Simulation summary

| Formula | Case | Functional | Remark | Result |
|---|---|---|---|---|
| amorphous SiO2 with 4.1 × 10¹⁴ Si-CH3 groups/cm² | etch step (*O)3Si(CH3) + HCl(g) → (*O)2SiCl(CH3) + *OH (HCl breaking the Si-O back bond), scission of the 1.62 Å bond at the Si with starting bonds Si-O 1.62, 1.64, 1.67 Å and Si-C 1.85 Å, in-plane cell area 1.45 nm² | rev-vdW-DF2//r²SCAN+rVV10 | r2SCAN+rVV10 missed its lab check on barriers; a higher saddle may lie on the way; may include the release of crowding strain; one patch of a glass that a learned potential made; one site of one small amorphous model; the saddle covers only part of the step | activation energy from the adsorbed state 1.12 eV; ΔE_TS vs. isolated reactants 0.81 eV; activation energy of the reverse reaction 0.26 eV |
| bare (100)-oriented Si0.5Ge0.5 surface reconstructed into a p(2×2) pattern of tilted dimers | reaction SiH3Me → SiH2Me* + H* (SiH3Me = methylsilane), 1.22 nm² of surface per supercell | r²SCAN+rVV10 | this method missed its lab check on barriers; a lower path may exist; one random arrangement of the alloy | activation barrier from the adsorbed state 0.44 eV; saddle-point energy relative to the isolated reactants -0.18 eV |
| otherwise H-saturated Si(110) | reaction B2H6(g) → BH3* + BH3(g) (dissociative adsorption) at two bonded surface atoms (bare Si and bare Si), slab model with a 1.25 nm² lateral cell | HSE06-D3(BJ)//r²SCAN+rVV10 with a ωB97M-V cluster correction | r2SCAN+rVV10 missed its lab check on barriers; the products lie above the transition state; the saddle covers only part of the step | activation energy from the adsorbed state 0.45 eV; energy of the transition state above the separated reactants 0.10 eV; max(E_j − E_i) over all states i and later states j of the reaction path, including the desorbed state 0.53 eV |
| OH-terminated amorphous Al2O3 (7.2 OH nm⁻²) | reaction [C6H6N]* + MoOCl4 → Cl* + [C6H6N]MoOCl3 at a full inhibitor layer of aniline (bound by aniline + OH* → C6H6N* + H2O; 4.5 per nm²), 1.11 nm² of surface per supercell | HSE06-D3(BJ)//r²SCAN+rVV10 | not checked against measurements; a higher saddle may lie on the way; from a constrained structure, not a true saddle; its electronic state is in doubt; one patch of a glass that a learned potential made; the adsorbed precursor is ionized, so this holds only at about one per cell; the constraint may raise the top; the slab has a lower form | activation barrier from the adsorbed state 3.31 eV |
| β-Si3N4(0001) surface with OH and NH densities of 6.0 and 6.0 nm⁻², respectively | reaction OH* + EtOH → OEt* + H2O (EtOH = ethanol), 1.50 nm² of surface per supercell | ωB97M-V//r²SCAN+rVV10 | r2SCAN+rVV10 missed its lab check on barriers; the slab has a lower form | activation barrier from the adsorbed state 2.29 eV; saddle-point energy relative to the isolated reactants 1.53 eV |
| hydroxylated monoclinic HfO2(-111) with 2.3×10¹⁴ terminal and 2.3×10¹⁴ bridging OH/cm² | etch step *Hf + *OH + HCl(g) → *Hf-Cl + H2O(g) (HCl turning OH into H2O), periodic surface cell, 1.31 nm² in area | RPBE//r²SCAN+rVV10 | not checked against measurements; a barrierless path may exist; a lower path may exist | activation energy from the adsorbed state 0.11 eV; ΔE_TS (relative to the separated reactants) 0.12 eV |
| hydroxylated m-ZrO2(001) (7.5 bridging OH nm⁻²) | reaction O-H* + O-HfCl3* → (O)2HfCl2* + HCl (later ligand exchange; following O-H* + HfCl4 → O-HfCl3* + HCl; the grafted Hf is bonded to two O and one OH of the surface), slab model with a 1.07 nm² lateral cell | rev-vdW-DF2//r²SCAN+rVV10 | r2SCAN+rVV10 missed its lab check on barriers; a lower path may exist; the saddle may be that of another motion | energy barrier 1.81 eV; reverse reaction barrier relative to the adsorbed product state 0.12 eV; max(E_j − E_i) over all states i and later states j of the reaction path, including the desorbed state 2.10 eV |